Computed values

## Y3RuO7 (C2221)
vdW-DF results
remark: not the ground state
largest spin moment on one atom: 1.916 μB

## VInF3 (C2/m)
DFT (PBEsol) results
largest spin moment on one atom: 1.889 μB